Computed values

PBEsol on r²SCAN+rVV10 geometries gives a free-standing (-111) film of 6 cation layers cut from monoclinic (P21/c) Hf0.5Zr0.5O2 (Hf and Zr in alternate planes, 2×1 cell, bare, doped with 1 Si for Hf per 88 Å² cell, dopants in the outermost cation layer) (remark: not checked against measurements) a solution energy (taking up α-cristobalite and giving off monoclinic HfO2) of 0.857 eV per Si and a change on doping in the vacuum-level step (face near the dopants minus far face) of 0.41 eV.
one-shot HSE06 on r²SCAN+rVV10 orbitals and geometries predicts that a slab model of the orthorhombic Pca21 HfO2 (111) surface (free-standing, 6 cation layers) (polar axis c, 1×2 cell, with 2 × (OH⁻ added on the positive face and H⁺ added on the negative face), doped with 1 Si for Hf per 90 Å² cell, dopants in the outermost cation layer at the polarization's negative face) (remark: not checked against measurements) has a solution energy (taking up α-cristobalite and giving off monoclinic HfO2) of 0.987 eV per Si.